When WMoSeSTe₂ [P3m1] is calculated with rev-vdW-DF2, the lattice constant a is 3.383 Å and the lattice constant c is 13.31 Å.
When Pd₂Pt₂Al₃Ge [P1] is calculated with MACE-MPA-0 (machine-learned potential), the energy of formation is -0.8 eV/atom.
When a (1 0 0) slab of potassium tetrafluoroaluminate (KAlF₄) [I4̄m2] (film 7.3 angstroms in thickness) is calculated with HSE06@PBE, the calculated smallest direct gap is 8.557 eV.
When a (101̄0) slab of 4H-silicon carbide (8.0 Å film with H-terminated surfaces) is calculated with PBE0@PBE, the ionization energy is 6.0 eV.
We ran r²SCAN on Cs4HfZrI7Br5 [P1] (remark: doubtful) and found that its hole mass (harmonic mean over directions) is 0.778 m_e.
We ran GGA-PBEsol on the (11-20) surface of PbMgSe2 [R-3m] (8.1 Å film) and found that its ionization energy is 5.1 eV.
We ran optB86b-vdW on a neutral missing Mg atom (V_Mg) in MgZn₃O₄ [Pm3̄m] (32-atom supercell) (remark: doubtful: the moment doesn't fit the electron count, so bands are partly filled on this k-mesh) and found that its net spin moment of the cell is 0.995 μB and its largest spin moment on one atom is 0.050 μB.
We ran HSE06@PBE on the (110) surface of zinc-blende GaP [F-43m] (5.8 Å film) and found that its calculated smallest direct gap is 1.541 eV. Experimentally, bulk GaP (zincblende, F-43m) has a smallest direct gap of 2.78 eV (300 K).
When a neutral missing W atom (V_W) in a sheet of tungsten ditelluride (WTe₂) (Te-rich limit, 36-atom supercell) is calculated with MACE-MPA-0 (machine-learned potential), the defect formation energy is 0.1 eV.
We ran rev-vdW-DF2 on a two-dimensional structure of alpha-tin monoselenide [Pnma] (1L nanosheet) and found that its mean distance to the nearest neighbour is 2.725 Å, its height between the outermost atoms is 2.805 Å, its lattice constant a is 4.264 Å and its lattice constant b is 4.368 Å.
When a (0001) slab of delta-Al₃Ni₂ (film 14.7 angstroms in thickness) is calculated with WC (remark: doubtful: it includes the strain energy of another functional's geometry), the surface energy is 1.9 J/m2.
When SrCaTi₂O₆ [I4̄2m] is calculated with r²SCAN, the volume is 12 Å³/atom.